compound  space group  case  theory  remark  surface formation energy [J/m²]
AgYSe2 (11-20)  P-3m1  film thickness 12.1 Å  r2SCAN+D3(BJ)-ATM  -  0.81
In2GeS (110)  I-42d  film thickness 8.5 Å  WC  doubtful: it includes the strain energy of another functional's geometry  0.49
Nb9Ta (101)  P4/mmm  film thickness 6.4 Å  DFT-r2SCAN  -  2.62
NiAl  P3m1  (11-20) surface, 8.2 Å film  DFT-r2SCAN  doubtful: it includes the strain energy of another functional's geometry  1.70
Zn5AgPt4 (101)  P4/mmm  film thickness 8.4 Å  DFT-HSE06  doubtful: it includes the strain energy of another functional's geometry  1.61
CuW4Ta5 (110)  P4/mmm  film thickness 6.8 Å  SOGGA  doubtful: it includes the strain energy of another functional's geometry  3.20
Zn2SrK2S4 (010)  C2/m  film thickness 6.0 Å  DFT-HSE06  -  0.52
Al3Ti4 (0001)  P63/m  film thickness 9.0 Å  DFT-HSE06  doubtful: it includes the strain energy of another functional's geometry  1.95
Sr6Sb3O2 (101)  I4/mmm  film thickness 14.6 Å  DFT-r2SCAN  -  0.57
W3VTa2 (110)  P4/mmm  film thickness 4.5 Å  DFT-HSE06  doubtful: it includes the strain energy of another functional's geometry  3.23
Pt8Ge  I4/mmm  (110) surface, 11.7 Å film  r2SCAN+SOC  doubtful: it includes the strain energy of another functional's geometry  1.99
AlMgB4 (11-20)  P6/mmm  film thickness 9.1 Å  DFT-PBEsol  -  2.69